Simulation summary

r2SCAN+rVV10 run on Co on N's site in free-standing monolayer h-BN (remark: depends on the cell's size; not checked against measurements) finished: formation energy when neutral (from hcp Co and N2 gas) = 7.94 eV
rev-vdW-DF2 run on dissociation of adsorbed SiCl3OCH3 into SiCl2OCH3* and Cl* on Si-terminated NbSi2(10-12) (remark: not checked against measurements) finished: surface reaction energy ΔE, each adsorbate in its own cell = -1.42 eV